Calculated properties

## K2TeO3 (P-3)
PBE results
density: 3.29 g/cm³
energy above competing phases: -125 meV/atom
cohesive energy: 3.75 eV/atom

## Bi2CaSrCs2 (#49)
PBE results
density: 4.59 g/cm³
energy above competing phases: -32 meV/atom
cohesive energy: 2.40 eV/atom

## MnLiRbO2 (#115)
r2SCAN results
density: 3.68 g/cm³
cohesive energy: 4.00 eV/atom

## FeZrP (#62), spin-restricted
r2SCAN results
density: 7.14 g/cm³
cohesive energy: 5.54 eV/atom
states at Fermi level: 0.734 per eV per atom

## MnCuBa3SbO9 (#36)
r2SCAN results
density: 6.58 g/cm³
cohesive energy: 4.96 eV/atom

## TiLaRbO4 (#129)
r²SCAN+rVV10 results
density: 5.46 g/cm³
energy above competing phases: -13 meV/atom
cohesive energy: 6.35 eV/atom

## Ni2CrB3 (#63)
PBE results
density: 6.81 g/cm³
energy above competing phases: 39 meV/atom
cohesive energy: 5.72 eV/atom
states at Fermi level: 0.32 per eV per atom

## CaCu3Ni4O12 (Im-3), no spin
r2SCAN results
density: 6.06 g/cm³
cohesive energy: 4.44 eV/atom
states at Fermi level: 0.476 per eV per atom